Simulation summary

PBEsol predicts that RuRhNi2Cu8 (I4/mmm) has a formation energy of 0.11 eV atom⁻¹.
PBEsol predicts that the (100) surface of dicalcium cuprate (Immm) (8.1 Å thick film) has a density of states N(E) averaged over approximately E_F ± 0.2 eV of 0.235 states/eV per atom.
r²SCAN predicts that ordered RuPdSb0.25As0.75 (P-43m) has an isotropic aggregate V_S of 2.484 km s⁻¹ and a Debye temperature derived from elastic moduli of 326.6 K.
PET-MAD-S 1.6 (machine-learned potential) gives Hg2Cu3NaGe2S8 (C2) an isotropic aggregate V_S of 2.086 km s⁻¹ and a Debye temperature derived from elastic moduli of 252.8 K.
r2SCAN-L gives Ir5Cr (P-62m) a density of states N(E) averaged over approximately E_F ± 0.2 eV of 0.845 states/eV per atom.
PBEsol gives NiCo2 (I41/amd) a lowest zone-centre optic mode frequency (negative when imaginary) of 125.9 1/cm.
HSE06 predicts that Ta on the Hf site (Ta_Hf) in ordered Hf0.5Ti1.5SiC3 (P3m1) (substitution level 1/4) (remark: doubtful: the k-mesh, or the interpolation on it, may be too coarse) has a calculated widest gap in the density of states around E_F of 1.109 eV.
PBEsol gives Al7Cu5Zr (C2) a density of states N(E) averaged over approximately E_F ± 0.4 eV of 0.259 states/eV per atom.